Formula & Symmetry & System & Method & Remark & Result \\
\hline
Mg3STe2 & No. 44 & - & r²SCAN & - & D_calc 3.377 g/cm^3; mean distance to the closest neighbouring atom 2.573 Å; lattice parameter a 4.378 Å; unit-cell parameter b 13.18 Å; cell length c 6.141 Å; mean bond length between the Mg site and its 4 nearest neighbours 2.684 Å \\
Ag2PtSc & No. 123 & - & HSE & - & ΔEf -0.5 eV atom⁻¹ \\
CHCl3 & P63 & at 3 GPa & DFT-LDA & - & directionally averaged hole effective mass (harmonic mean) 2.908 m0 \\
AlIn2N2As & No. 156 & - & PET-OMAD-S (machine-learned potential) & - & C44 20.47 GPa; ν_VRH 0.386; empirically estimated Vickers hardness 3.703 GPa; longitudinal sound speed in the polycrystalline material 4.798 km/s; aggregate shear-wave velocity VS 2.068 km/s; ΘD (elastic) 268.7 K \\
ordered Cd0.6Hg0.4S0.2Se0.8 & No. 160 & under uniaxial strain of +2% in the [0001] direction, other dimensions fixed & r²SCAN & - & elastic strain energy 2.607 meV atom⁻¹; uniaxial tensile stress (negative in compression) 1.624 GPa \\
ordered Mg0.25Cd0.75Te0.25Se0.75 & No. 160 & - & GGA-PBEsol & - & C13 33.58 GPa; C33 74.90 GPa; C44 12.41 GPa; ν_VRH 0.362; longitudinal sound speed in the polycrystalline material 3.591 km/s; aggregate shear-wave velocity VS 1.668 km/s \\
Cu2ZnSiS3Te & Cm & Cm order with 50% unlike pairs & mTASK & - & computed energy gap 2.0 eV \\
AlMn4C2As & No. 187 & spin-paired calculation & HSE03 & - & N(E) within ~0.2 eV of EF 0.560 states/eV per atom; energy relative to the FM-initialized state 1400 meV per Mn atom \\
Al3Ga3N5As & No. 25 & - & MS2 & - & N(E) within ~0.4 eV of EF 0.085 states/eV per atom \\
Zn4Cd2STe2Se3 & No. 8 & (001) in-plane biaxial strain of -3% & r²SCAN & doubtful: two programs disagree under PBEsol & elastic strain energy 16.97 meV atom⁻¹ \\
Tl2ScLuSe4 & No. 10 & - & r²SCAN & - & aggregate shear-wave velocity VS 1.973 km/s; ΘD (elastic) 217.0 K \\
Cd2SeTe & R3m & - & PET-OMat-S (machine-learned potential) & - & Hill-averaged shear modulus GH 14.18 GPa; Hill-averaged Young's modulus 37.89 GPa; C11 61.04 GPa; C12 28.42 GPa; C13 25.52 GPa; C33 65.99 GPa \\
IrSnF6 & No. 148 & - & SevenNet-l3i5 (machine-learned potential) & - & C44 13.47 GPa; ν_VRH 0.233; longitudinal sound speed in the polycrystalline material 2.182 km/s; aggregate shear-wave velocity VS 1.288 km/s; ΘD (elastic) 164.9 K \\
Cu2LiMg3 & No. 123 & - & PET-OMat-S (machine-learned potential) & - & lowest optical phonon frequency at Γ (imaginary shown as negative) 90.78 cm^-1 \\
PdNi11V2Ca2 & No. 139 & - & TM & - & N(E) within ~0.4 eV of EF 0.885 states/eV per atom \\
C6H8N3S5Re & No. 2 & - & optB88-vdW & doubtful: it includes the strain energy of another functional's geometry & ΔEf -0.2 eV atom⁻¹ \\
Co4NbTi & No. 160 & - & r²SCAN & doubtful & D_calc 8.225 g/cm^3; mean distance to the closest neighbouring atom 2.497 Å; lattice parameter a 9.504 Å; cell length c 11.66 Å \\
Al3Co3Nb2 & No. 99 & ε_[110] = +2.25%, uniaxial & r²SCAN & - & computed energy gap 0.0 eV \\
Cs3RbF4 & Im-3m & - & GGA-PBEsol & - & lowest optical phonon frequency at Γ (imaginary shown as negative) -42.02 cm^-1; relative permittivity εr (electronic contribution, averaged over directions) 2.648; long-wavelength index of refraction (isotropic average) 1.627; birefringence (ne − no) 0.000 \\
Zn6MgTe7 & No. 160 & (11-20) in-plane biaxial strain of +1.5% & r²SCAN & - & directionally averaged hole effective mass (harmonic mean) 0.270 m0; elastic strain energy 3.608 meV atom⁻¹; mean in-plane stress (negative in compression) 1.364 GPa \\
TiCo2Si2 & No. 139 & - & DFT-LDA & - & N(E) within ~0.2 eV of EF 0.535 states/eV per atom \\
Cd5MgS6 & No. 21 & - & HSE & - & electron effective mass m* 0.19 m0 \\
InS & No. 194 & - & DFT-LDA & - & directionally averaged hole effective mass (harmonic mean) 0.214 m0 \\
Fe4PtZr5 & No. 123 & spin-paired calculation & GGA-PBEsol & - & lattice parameter a 3.113 Å; cell length c 16.34 Å; D_calc 9.171 g/cm^3; mean distance to the closest neighbouring atom 2.726 Å \\